First-principles data

In$_2$AlP$_3$ [I-4m2], (100) slab, d$_{slab}$ = 4.1 Å | GGA-PBEsol | calculated smallest direct gap 1.922 eV
WMoS$_2$Te$_2$ [Cm], 2D sheet, 3 monolayers | r2SCAN+D3(BJ) | calculated smallest direct gap 1.310 eV
GaAl2P2N [Imm2], (100) surface, 9.0 Å film | PBE0@PBE | calculated smallest direct gap 2.344 eV
HfZrN$_2$Cl$_2$ [R3m], 2D sheet, 1-layer | GGA-PBE | calculated smallest direct gap 2.336 eV